Calculated properties

crystal & space group & case & method & result \\
\hline
MoTe2: monolayer MoTe2 with 1 N, 1 O and 1 H added, and 1 Mo removed, structure 5be29d & - & - & PBEsol & E − E$_{initial}$ 0.63 eV \\
alpha-NaFeO2-type BiKSe$_{2}$ & - & $\mathrm{Sr_{Bi}}$ defect & the study of a defect (r²SCAN+rVV10, against HSE06's band edges) & ΔE$_{f}$ of the defect at midgap under optimal growth conditions for its formation 0.13 eV \\
ClV⁺ in 3C-SiC with back Sn at (0, 0, +1)% strain, 0.8% ¹³C and 7% ²⁹Si & - & - & PBE (216 sites) and PyCCE & Fermi contact hyperfine coupling a of ¹³C at C1 57.1 MHz; nuclear-spin memory qubits per defect center 0.745; Ramsey dephasing time 0.463 µs; Hahn-echo coherence time T$_{2}$ 1.10 ms \\
monoclinic Li$_{2}$SO$_{4}$ & - & - & G0W0 from r²SCAN & lowest direct r2SCAN+G0W0 bandgap 10.24 eV; ΔE$_{g}$ (direct minus fundamental, G0W0 from r²SCAN) 0.04 eV \\
NaYSi2N4 & I-4 & - & PBEsol, at the excited state's structure & E$_{CBM}$ − E(Ce³⁺ 5d) 0.87 eV \\
(211) NiY surface & Pm$\bar{3}$m, #221 & spin polarization neglected & GGA-PBE & workfunction 3.05 eV \\
CdGa2HfN4 & P3m1 & - & HSE & computed VBM–CBM gap 2.24 eV \\
MgRb$_{3}$H$_{5}$ & I4/mcm, #140 & - & r²SCAN & magnetization M 0.00 μB/atom \\
BaV2Ge2 & I4/mmm & - & a learned potential, which relaxed it where DFT didn't & MLIP-optimized volume 21.65 Å³/atom; formation energy after relaxation with a machine-learned potential only -0.280 eV atom⁻¹; ML-potential energy above competing phases at the potential's own optimised structure 232 meV atom⁻¹ \\
Na2SiTeO6 & P-1 & gap: HSE06 & the Bethe-Salpeter equation (on r²SCAN's bands) & S$_{1}$ exciton binding energy (BSE) 0.856 eV; energy of the first bright exciton relative to the lowest singlet exciton 207 meV; total oscillator strength of the lowest bright exciton 0.15 per nm³; lowest bright exciton oscillator strength for optimally polarised light 0.4 per nm³; ΔE$_{ST}$ 271.5 meV \\
(21$\bar{1}$) PtIr$_{2}$Rh$_{2}$ surface & C2/m, #12 & - & RPBE & E$_{ad}$ of N using RPBE -0.14 eV; E$_{ad}$ of O using RPBE 0.64 eV; ΔE_N* − ΔE_O* (RPBE) -0.77 eV \\
CaCu5-type Cu$_{5}$La & - & - & r²SCAN & average volume per atom 15.5 Å³/atom \\
MgKP & P4/nmm, #129 & - & r²SCAN+U ΔSCF & Stokes shift ΔS of Eu²⁺ 0.36 eV \\
(001) Hf$_{2}$SiAs$_{3}$ surface & P$\bar{4}$m2, #115 & - & learned potential, on a structure that it relaxed and DFT didn't & hydrogen adatom adsorption energy E$_{ad}$ predicted by an ML potential on its own relaxed structure -0.38 eV; OH adsorption energy from relaxation with a machine-learned potential 0.21 eV; adsorption energy difference E$_{ads}$(H) − E$_{ads}$(OH) from MLIP relaxations -0.59 eV \\
GdBrCl2 & C2/m & - & r²SCAN+rVV10 & E$_{exf}$ per unit area 9.6 meV/Å² \\
BaYCuPo3 & Cmcm & - & r²SCAN+rVV10 & average volume per atom 33.0 Å³/atom \\